crystal	symmetry	case	theory	remark	result
SnSi7	P-4m2	-	GFN1-xTB (tight binding)	-	elastic stiffness coefficient c44 44.95 GPa; polycrystalline Poisson's ratio ν (Hill average) 0.296; Vickers hardness HV from an empirical formula 5.817 GPa; vL (polycrystal) 6.840 km/s; transverse sound velocity vt of the polycrystalline aggregate 3.682 km/s; Debye temperature (elastic) 430.1 K
TlPbBr3	Pnma	-	WC	doubtful: it includes the strain energy of another functional's geometry	formation energy per atom -1.1 eV/atom
BaAg2MnS4	I222	-	WC	-	density of states within about 0.2 eV of the Fermi energy 0.365 states/eV per atom; near-EF spin polarization 86.95 %; maximum local spin moment 2.778 μ_B
CrPd2Ag	P4/mmm	P = 8 GPa	DFT (r2SCAN)	-	volume 15 Å^3/atom
MnRu	Pm-3m	cell parameters taken from MnFe	hybrid DFT (HSE06)	-	computed bandgap 0.0 eV
Ta2MnFeIr2Al2	P-4m2	-	DFT-LDA	-	formation energy per atom -0.6 eV/atom
MnAu4Mg3	I4/mmm	+2.25% biaxial strain in (001), no Poisson relaxation	DFT (PBEsol)	-	magnetic moment per atom 0.5 μ_B/atom
ScPdSn	P-62m	-2% uniaxial strain along [0001]	AM05	-	computed bandgap 0.0 eV
Ca2TiO4	P4122	-	N12	doubtful: it includes the strain energy of another functional's geometry	formation energy per atom -3.0 eV/atom
Ba2HfOS3	Immm	-	vdW-DF-cx	-	formation energy per atom -2.6 eV/atom
TiCo2CuAlGa	Amm2	-	revTPSS	doubtful: it includes the strain energy of another functional's geometry	E_rel (reference: Pmm2 ordering, 50% unlike pairs) 3.042 meV atom⁻¹
C5H5I3GaN	P21/c	-	BEEF-vdW	-	volume 22 Å^3/atom
Li2PtCl6	Fm-3m	-	DD-RSH-CAM	-	computed smallest direct gap 4.384 eV
alpha-aluminium hydride	-	P = 10 GPa	WC	-	hole effective mass mh* harmonically averaged over directions 0.737 m₀
CoGa2SSe3	P1	-	DFT (PBEsol)	not the ground state; doubtful: the gap is so narrow that the bands may be inverted	electron band mass 1.21 m₀
stannite Cu2MnGeSe4	-	-	DFT (PBEsol)	-	formation energy per atom -0.2 eV/atom
WPd3Cu2	P4/mmm	+2% biaxial strain in (001), no Poisson relaxation	hybrid DFT (HSE06)	-	computed bandgap 0.0 eV
tetragonal dimolybdenum boride	I4/mcm	(100) in-plane biaxial strain of -1.5%	DFT (r2SCAN)	-	strain energy 9.442 meV atom⁻¹; average of the two in-plane principal stresses (tension taken as positive) -8.423 GPa
TeO2Cl2	Fdd2	-	r2SCAN+rVV10	doubtful: it includes the strain energy of another functional's geometry	formation energy per atom -0.5 eV/atom
Co5Al	P4/mmm	-	PET-OMat-S (machine-learned potential)	doubtful: the cell is unstable against strain in DFT	Voigt–Reuss–Hill shear modulus 54.26 GPa; Hill-averaged Young's modulus 147.6 GPa; elastic stiffness coefficient c11 184.7 GPa; elastic stiffness coefficient c12 176.2 GPa; elastic stiffness coefficient c13 157.4 GPa; elastic stiffness coefficient c33 227.2 GPa
Sc5Co4Sb	P4/mmm	-	BLYP+SOC	-	magnetic moment per atom 0.0 μ_B/atom
KIBr2	R-3m	-	DFT (PBEsol)	-	elastic stiffness coefficient c11 8.14 GPa; elastic stiffness coefficient c12 6.72 GPa; elastic stiffness coefficient c13 8.52 GPa; elastic stiffness coefficient c33 21.78 GPa; elastic stiffness coefficient c44 0.17 GPa
MgZnHg2Te4	I-42m	-	PET-MAD-S 1.6+D3(BJ) (machine-learned potential)	-	bulk modulus B 43 GPa
ordered CoS0.25Se0.5Te0.25	C222	-	hybrid DFT (HSE06)	-	computed bandgap 0.0 eV